## Sr3Ag2Zn2Sb4 (P-3m1)
DFT (PBEsol) results
density: 6.079 g/cm³
mean distance to the nearest neighbour: 2.896 Å
lattice constant a: 4.648 Å
lattice constant c: 16.01 Å
mean distance from the Ag site to its 3 nearest neighbours: 2.685 Å

## Co2 Fe4 Pd3 (C2/m, #12)
DFT (PBEsol) results
density: 9.813 g/cm³
mean distance to the nearest neighbour: 2.505 Å
lattice constant a: 11.01 Å
lattice constant b: 3.617 Å
lattice constant c: 5.898 Å
β of the conventional cell: 107.9 °

## Li5MnPt6 (Immm), spins alternating (001) planes
DFT (PBEsol) results
density: 12.99 g/cm³
mean distance to the nearest neighbour: 2.607 Å

## Mo1 P2 V1 (P3̄m1, #164)
DFT (r2SCAN) results
density: 6.255 g/cm³
mean distance to the nearest neighbour: 2.406 Å
lattice constant a: 3.186 Å
lattice constant c: 25.23 Å

## Al1 Ga1 Ni2 Sn1 (Cm, #8)
DFT (r2SCAN) results
density: 7.440 g/cm³
mean distance to the nearest neighbour: 2.448 Å

## Mn2 Sb1 Zn5 (I4mm, #107)
DFT (r2SCAN) results
remark: not the ground state
density: 7.077 g/cm³
mean distance to the nearest neighbour: 2.704 Å
lattice constant a: 4.036 Å
lattice constant c: 16.09 Å
mean distance from the Zn site to its 12 nearest neighbours: 2.880 Å

## C8H4P2 (P21/c)
HSE06+D3 results
density: 1.272 g/cm³
mean distance to the nearest neighbour: 1.241 Å
lattice constant a: 4.439 Å
lattice constant b: 7.840 Å
lattice constant c: 12.51 Å
β of the conventional cell: 103.7 °

## Cu4 P3 S4 (P1̄, #2)
DFT (r2SCAN) results
density: 3.939 g/cm³
mean distance to the nearest neighbour: 2.147 Å
lattice constant a: 6.336 Å
lattice constant b: 6.855 Å
lattice constant c: 10.20 Å
mean distance from the S site to its first shell of neighbours: 2.293 Å

## Co2 Ni4 Pd1 Pt1 (P4̄m2, #115)
DFT (PBEsol) results
density: 11.70 g/cm³
mean distance to the nearest neighbour: 2.537 Å
lattice constant a: 3.588 Å
lattice constant c: 7.214 Å
mean distance from the Pt site to its 12 nearest neighbours: 2.542 Å

## Au5 Mn2 (C2/m, #12), ferromagnetic (010) planes stacked antiferromagnetically
DFT (r2SCAN) results
density: 15.28 g/cm³
mean distance to the nearest neighbour: 2.821 Å

## Al1 Cu3 Mn2 (P4mm, #99)
DFT (PBEsol) results
density: 7.345 g/cm³
mean distance to the nearest neighbour: 2.525 Å
lattice constant a: 2.742 Å
lattice constant c: 9.844 Å
mean distance from the Cu site to its 10 nearest neighbours: 2.571 Å

## hexagonal diamond Sn (P63/mmc)
DFT (r2SCAN) results
density: 5.577 g/cm³
mean distance to the nearest neighbour: 2.839 Å
lattice constant a: 4.628 Å
lattice constant c: 7.622 Å
mean distance from the Sn site to its 4 nearest neighbours: 2.842 Å
experiment: Sn (β (white), I41/amd): density = 7.31 g/cm³ (293 K)

## Ca2TiSnO6 (Fm-3m)
DFT (r2SCAN) results
density: 4.668 g/cm³
mean distance to the nearest neighbour: 2.106 Å
lattice constant a: 7.871 Å
mean distance from the Ca site to its 12 nearest neighbours: 2.783 Å

## C₁₂H₁₂Cl₄N₂Ni (P1̄, #2)
r2SCAN+D3(BJ) results
density: 1.856 g/cm³
mean distance to the nearest neighbour: 1.275 Å
lattice constant a: 6.630 Å
lattice constant b: 7.246 Å
lattice constant c: 7.858 Å
mean distance from the Ni site to its 4 nearest neighbours: 2.194 Å

## Co3 Fe1 Ni4 (Cm, #8)
DFT (PBEsol) results
density: 9.252 g/cm³
mean distance to the nearest neighbour: 2.439 Å
lattice constant a: 16.16 Å
lattice constant b: 2.447 Å
lattice constant c: 4.262 Å
β of the conventional cell: 95.38 °

## Ni2Ru3 (Immm)
DFT (r2SCAN) results
density: 11.24 g/cm³
mean distance to the nearest neighbour: 2.508 Å
lattice constant a: 2.629 Å
lattice constant b: 3.689 Å
lattice constant c: 12.82 Å
mean distance from the Ru site to its 12 nearest neighbours: 2.612 Å

## Ag3 Al1 S4 (I4̄2m, #121)
DFT (r2SCAN) results
density: 4.526 g/cm³
mean distance to the nearest neighbour: 2.340 Å
lattice constant a: 5.594 Å
lattice constant c: 11.23 Å
mean distance from the Ag site to its 4 nearest neighbours: 2.489 Å

## A15 Nb₃Pt (Pm3̄n, #223)
DFT (r2SCAN) results
density: 11.38 g/cm³
mean distance to the nearest neighbour: 2.662 Å
lattice constant a: 5.171 Å
mean distance from the Nb site to its 14 nearest neighbours: 3.005 Å
experiment: density = 11.5 g/cm³, a = 5.153 Å

## Al4 La2 N1 O1 Si4 (P4/mmm, #123)
DFT (PBEsol) results
density: 4.206 g/cm³
mean distance to the nearest neighbour: 2.197 Å
lattice constant a: 3.928 Å
lattice constant c: 13.51 Å
mean distance from the Al site to its 4 nearest neighbours: 2.523 Å

## O12 Sc6 Ta1 (R3̄, #148)
DFT (PBEsol) results
density: 4.959 g/cm³
mean distance to the nearest neighbour: 2.022 Å
lattice constant a: 9.254 Å
lattice constant c: 8.704 Å
mean distance from the Sc site to its 7 nearest neighbours: 2.194 Å

## Cd1 Hg3 Mg2 O6 (C2/m, #12)
DFT (PBEsol) results
density: 8.356 g/cm³
mean distance to the nearest neighbour: 2.022 Å
lattice constant a: 5.704 Å
lattice constant b: 9.885 Å
lattice constant c: 6.343 Å
β of the conventional cell: 107.4 °

## Ti17O47 (P2/m)
DFT (PBEsol) results
density: 3.046 g/cm³
mean distance to the nearest neighbour: 1.901 Å
lattice constant a: 12.31 Å
lattice constant b: 3.798 Å
lattice constant c: 18.80 Å
β of the conventional cell: 103.8 °

## Al6 Cu1 Ni1 Pt2 (Amm2, #38)
DFT (r2SCAN) results
density: 8.058 g/cm³
mean distance to the nearest neighbour: 2.559 Å
lattice constant a: 4.486 Å
lattice constant b: 4.496 Å
lattice constant c: 13.78 Å
mean distance from the Pt site to its 14 nearest neighbours: 2.813 Å

## Nb2 Pd1 S4 (C2/m, #12)
DFT (PBEsol) results
density: 5.899 g/cm³
mean distance to the nearest neighbour: 2.445 Å
lattice constant a: 12.79 Å
lattice constant b: 3.351 Å
lattice constant c: 6.069 Å
β of the conventional cell: 114.5 °